Computed values

According to r2SCAN meta-GGA, a Ga atom (bonded to 4 O; 1.99 Å from the defect) at an O vacancy (charge +2; the missing O was bonded to 2 Ga and 1 Zn; nearest metals Ga at 1.6 Å, Ga at 2.0 Å, Zn at 2.4 Å, Ga at 3.3 Å and Zn at 3.3 Å) in non-crystalline In–Ga–Zn oxide with [In]:[Ga]:[Zn] = 1:3:6 (remark: not checked against measurements; a learned potential made the glass; includes a lasting rearrangement of the glass; without the cell's charged background, about 0.2 eV higher per unit of positive charge; with the core hole its sign may differ) has a Ga 1s binding energy shift in the initial-state approximation, relative to the Ga mean in the pristine film of 0.25 eV and a change in the atom's initial-state Ga 1s binding energy on introducing the defect of 0.17 eV.
According to r2SCAN meta-GGA, a Ga atom (bonded to 5 O; 3.13 Å from the defect) at interstitial H (charge -1; as H on metal; nearest metals In at 1.8 Å, In at 1.9 Å, Ga at 2.9 Å, Ga at 3.0 Å and Ga at 3.1 Å) in non-crystalline In–Ga–Zn oxide with [In]:[Ga]:[Zn] = 3:2:1 (remark: not checked against measurements; a learned potential made the glass; usually not the lowest form at this charge; includes a lasting rearrangement of the glass; without the cell's charged background, about 0.2 eV higher per unit of positive charge; with the core hole its sign may differ) has a Ga 1s binding energy shift in the initial-state approximation, relative to the Ga mean in the pristine film of -0.14 eV and a change in the atom's initial-state Ga 1s binding energy on introducing the defect of -0.34 eV.
According to r2SCAN meta-GGA, a Ga atom (with a share of the trapped electrons; neighbours O at 1.87, 1.96 and 2.21 Å; nearest metal In at 2.68 Å; 1.25 Å from the defect) at an O vacancy (charge 0; the missing O was bonded to 1 In and 2 Ga; nearest metals Ga at 1.2 Å, In at 2.2 Å, Ga at 2.6 Å, Ga at 2.8 Å and Ga at 3.5 Å) in amorphous In-Ga oxide (In:Ga = 1:2) (remark: not checked against measurements; a learned potential made the glass; with the core hole its sign may differ) has a Ga 1s binding energy shift in the initial-state approximation, relative to the Ga mean in the pristine film of 0.07 eV and a change in the atom's initial-state Ga 1s binding energy on introducing the defect of 0.05 eV.
According to r2SCAN meta-GGA, a Ga atom (bonded to 4 O; 3.78 Å from the defect) at interstitial H (charge -1; as H on metal; nearest metals Zn at 1.6 Å, Ga at 1.7 Å, Zn at 3.0 Å, Ga at 3.2 Å and In at 3.3 Å) in melt-quenched amorphous InGaZnO4 (quench rate 3 K/ps) (remark: not checked against measurements; a learned potential made the glass; usually not the lowest form at this charge; without the cell's charged background, about 0.2 eV higher per unit of positive charge; with the core hole its sign may differ) has a Ga 1s binding energy shift in the initial-state approximation, relative to the Ga mean in the pristine film of -0.33 eV and a change in the atom's initial-state Ga 1s binding energy on introducing the defect of -0.18 eV.